Computed values

Within HSE, a V_N defect in the TiN(001)–m-HfO₂(010)–TiN(001) sandwich (in the electrode's outer plane at interface 1, at a site bonded to 5 Ti, 9.4×10¹³ per cm²) (remark: one site in one model; only its sign was checked against measurements) is found to have a shift of the electron barrier (positive if the effective work function rises) of -0.08 eV.
V_N in the a-Al₂O₃/TaN(001) stack (two TaN(001) electrodes, O excess of 4.8 nm⁻²) (in the electrode's outer plane at interface 1, at a site bonded to 5 Ta, 8.0×10¹³ per cm²) was studied in GGA-PBEsol (remark: one site in one model; includes a wider rearrangement of the stack; only its sign was checked against measurements), where its shift of the electron barrier (positive if the effective work function rises) equals 0.16 eV.
an O vacancy in a stack of orthorhombic Hf₀.₅Zr₀.₅O₂ sandwiched between TiN(111) electrodes with an O excess of 5.6 nm⁻² (1.3 Å from the electrode's outer plane at interface 2, at a site bonded to 3 Ti + 1 Zr, 6.3×10¹³ per cm²) was studied in HSE (remark: one site in one model; run without spin; only its sign was checked against measurements), where its shift of the electron barrier (positive if the effective work function rises) equals 0.02 eV.
Within r²SCAN, B_i in an Ru(0001)/a-HfO₂/Ru(0001) stack (1.5 Å from the electrode's outer plane at interface 1, 10.5×10¹³ per cm²) (remark: one site in one model; only its sign was checked against measurements) is found to have a shift of the electron barrier (positive if the effective work function rises) of -0.17 eV.
Within LAK, an N vacancy in a stack of amorphous ZrO2 between TiN(001) electrodes with 5.2 more O per nm² (4.3 Å inside the electrode from interface 1, at a site bonded to 6 Ti, 8.6×10¹³ per cm²) (remark: one site in one model; only its sign was checked against measurements) is found to have a shift of the electron barrier (positive if the effective work function rises) of 0.02 eV.
Within HSE, Ti on Al's site in a stack of amorphous Al2O3 between TiN(001) electrodes (2.0 Å from the electrode's outer plane at interface 1, at a site bonded to 4 O, 8.6×10¹³ per cm²) (remark: one site in one model; the defect moves or rebonds away from this site; includes a wider rearrangement of the stack; another form of the defect shifts it differently; only its sign was checked against measurements) is found to have a shift of the electron barrier (positive if the effective work function rises) of 0.66 eV.
Within HSE, Al in place of Ti in a stack of (001) monoclinic HfO₂ between (001) Ti₃AlC electrodes (in the electrode's outer plane at interface 1, at a site bonded to 4 Al + 1 C + 1 O, 7.5×10¹³ per cm²) (remark: one site in one model; run without spin; only its sign was checked against measurements) is found to have a shift of the electron barrier (positive if the effective work function rises) of 0.13 eV.
O-vacancy defect in a sandwich of W(110), amorphous Al₂O₃ and W(110) (3.7 Å from the electrode's outer plane at interface 1, in the amorphous Al2O3, at a site bonded to 3 Al, 8.8×10¹³ per cm²) was studied in HSE (remark: one site in one model; only its sign was checked against measurements), where its shift of the electron barrier (positive if the effective work function rises) equals 0.21 eV.
Within HSE, Si on Hf's site in a stack of orthorhombic Hf0.5Zr0.5O2 between W(001) electrodes (1.0 Å from the electrode's outer plane at interface 1, at a site bonded to 6 O, 7.5×10¹³ per cm²) (remark: one site in one model; the defect moves or rebonds away from this site; includes a wider rearrangement of the stack; only its sign was checked against measurements) is found to have a shift of the electron barrier (positive if the effective work function rises) of 0.17 eV.
H in place of O in a stack of (001) monoclinic HfO₂ between (001) TaN electrodes (2.3 Å from the electrode's outer plane at interface 1, at a site bonded to 2 Hf + 1 Ta, 7.5×10¹³ per cm²) was studied in r²SCAN (remark: one site in one model; the defect moves or rebonds away from this site; includes a wider rearrangement of the stack; another form of the defect shifts it differently; only its sign was checked against measurements), where its shift of the electron barrier (positive if the effective work function rises) equals -0.19 eV.
Cl on O's site in a stack of amorphous Al2O3 between Mo(110) electrodes with 6.2 more O per nm² (1.5 Å from the electrode's outer plane at interface 1, at a site bonded to 1 Al + 3 Mo, 8.9×10¹³ per cm²) was studied in LAK (remark: one site in one model; includes a wider rearrangement of the stack; only its sign was checked against measurements), where its shift of the electron barrier (positive if the effective work function rises) equals -0.12 eV.